formula & space group & system & theory & remark & result \\
\hline
W$_{2}$CoPt$_{2}$Si$_{4}$ & P3m1 & - & r²SCAN & - & ΔE$_{f}$ 0.02 eV/atom \\
ordered Hf$_{0.5}$Zr$_{0.5}$TiFeRu & P$\bar{4}$m2 & - & PBEsol & - & bulk modulus K 204 GPa \\
Mg$_{3}$BN$_{3}$ (magnesium boron nitride) & P4/mmm & - & PBEsol & - & min. optical phonon freq. at Γ (imag. as negative) 145.4 cm-1 \\
Si$_{2}$BGe & C2/m & - & PBEsol & doubtful: a label or description may not fit the structure that was computed & average DOS within approximately ±0.2 eV of the Fermi level 0.442 states/eV per atom \\
monoclinic ZrO2 & P21/c & +6.75% shear strain between [100] and [010] & HSE06 & - & mean nearest-neighbor separation 2.071 Å; d$_{min}$(Zr–first shell) 2.001 Å; maximum first-shell Zr–neighbour separation r$_{max}$ 2.333 Å \\
Mn$_{2}$NiO$_{8}$ & P$\bar{3}$ & spins up-up-down & PBEsol+SOC & - & total magnetic moment per atom 0.06 μB/atom \\
RbTl$_{3}$I$_{4}$ & Cmmm & - & AM05 & - & ΔE$_{f}$ -1.05 eV/atom \\
YAlCO & R$\bar{3}$m & -2.4% uniaxial strain along [11-20] & PBEsol & - & hole effective mass (harmonic mean over directions) 0.425 mₑ; E$_{strained}$ − E$_{unstrained}$ 6.721 meV atom⁻¹; applied uniaxial stress (σ > 0 for tension) -6.773 GPa \\